Simulation summary

* low-density a-InGaZnO4 (ρ = 5.53 g/cm³), Ga atom (bonded to 5 O at 1.86 to 2.23 Å), defect-free, melt-quenched sample 2: HSE06 on r²SCAN geometries (remark: such values missed their lab check; a learned potential made the glass; the sign means little, as η is near 1) ⁷¹Ga QCC (C_Q) -15.0 MHz